Crystal; Space group; Method; Cohesive energy correction ΔE_coh from diffusion quantum Monte Carlo [eV/atom]
Te2O3F2; P-1; diffusion Monte Carlo on cohesion (with LDA's fixed nodes, against r2SCAN+rVV10); -0.32